DFT results

tungsten aluminum oxide (WAlO$_{4}$) [C2/m, No. 12], $\mathrm{P_{O}}$ (site 1 of 3), 4.17% P
functional: PBEsol
cell length a: 9.284 angstrom
unit cell dimension b: 5.751 angstrom
c-axis lattice parameter: 4.642 angstrom
average bond length at the dopant site (3 nearest neighbors): 2.204 angstrom
ΔV/V (per-atom volumes): 3.967 %